Calculated properties

AgZn4Al2 in R-3m was studied in r²SCAN, where its minimum Zn–Al interatomic distance equals 2.63 Å, its Zn–Zn nearest-neighbor distance equals 2.70 Å and its minimum Ag–Zn interatomic distance equals 2.78 Å.

Within r²SCAN, CrNi$_4$Rh intermetallic in P$\bar{1}$ is found to have a Ni–Ni nearest-neighbor distance of 2.43 Å, a minimum Cr–Ni interatomic distance of 2.53 Å and a minimum Cr–Rh interatomic distance of 2.53 Å.

PaIBr2 in Imm2 was studied in r²SCAN+rVV10, where its minimum Pa–Br interatomic distance equals 2.92 Å and its minimum Pa–I interatomic distance equals 3.10 Å.

VZn2In in P4/mmm was studied in r²SCAN, where its minimum V–Zn interatomic distance equals 2.82 Å and its minimum Zn–In interatomic distance equals 2.82 Å.